| compound | symmetry | functional | D(E) averaged from about 0.2 eV below to about 0.2 eV above E$_{F}$ [states/eV per atom] | ⟨v$_{F}$⟩ [10⁵ m/s] | Voigt–Reuss–Hill shear modulus [GPa] | E$_{VRH}$ [GPa] | second-order elastic constant C$_{11}$ [GPa] | second-order elastic constant C$_{12}$ [GPa] |
|---|---|---|---|---|---|---|---|---|
| Ag$_{2}$Ti | P6/mmm | GGA-PBEsol | 0.816 | 3.920 | 43.08 | 116.5 | 216.8 | 120.4 |